{"formula": "Pd1 Pt5", "sg": "Cmmm, No. 65", "case": "(151)-oriented surface", "xc": "r²SCAN", "γ_surf [J m⁻²]": 1.84}